r2SCAN predicts that Y$_{2}$PdAs$_{2}$ in P6$_{3}$mc has a magnetic moment of 0.0 μB/atom. r2SCAN predicts that rock-salt CdS in Fm-3m has a magnetic moment of 0.0 μB/atom. r2SCAN gives Cu$_{11}$Al$_{9}$ in P2/m a magnetic moment of 0.0 μB/atom. r2SCAN gives Lu3Pd2Ga9 in Immm a magnetic moment of 0.0 μB/atom.